First-principles data

crystal; space group; system; method; remark; result
Sn₂ScLa₉; P4/mmm; neutral vacancy on the La sublattice (VLa) (site 4 of 4), cell size N_atoms = 24; r²SCAN+SOC; -; density of states within about 0.4 eV of the Fermi level 1.249 states/eV per atom
In4NPAs2; P-42m; neutral In vacancy, 32-atom cell; DFT-r2SCAN; doubtful: the result may have an error that comes from the set-up or the analysis; mean outward shift of the defect site's first shell of neighbours 0.342 Å
Pt4PdCu4; I4/mmm; -; PET-OMAD-S (machine-learned potential); -; volume 13.5 Å³ per atom
laitakarite (Bi4Se3); R-3m; Rh substituting for Bi (6-fold site), 1 in 16; SCAN0; doubtful; "calculated widest gap near the Fermi level 0.726 eV; calculated gap between filled and empty levels 0.726 eV"
TlHgCl; P4/nmm; (100) surface, 6.5 Å thick layer; DFT-PBEsol; -; electron affinity 3.75 eV
Rh3Pt; I4/mmm; -; PET-OMat-S (machine-learned potential); -; "elastic constant C44 153.3 GPa; Poisson's ratio (Hill average) 0.276; longitudinal speed of sound in a polycrystal 5.360 km/s; transverse speed of sound in a polycrystal 2.980 km/s; elastic Debye temperature 406.0 K"
ZrHf₄C₅; I4/m; -; DFT-PBEsol; -; lowest optical phonon at the zone centre (negative if imaginary) 163.4 cm⁻¹
SnGeTe₂; Fdd2; (100) surface, 19.4 Å thick layer; SCAN; -; electron affinity 4.31 eV